Within HSE06, AuSi in #71 (on the lattice of CuSi) (remark: without LO-TO splitting) is found to have a highest zone-center phonon frequency of 590 cm⁻¹.
Within PBEsol+SOC, hafnon (HfSiO4) (+1.5% uniaxial strain along [001]) is found to have a theoretical smallest direct gap of 5.748 eV.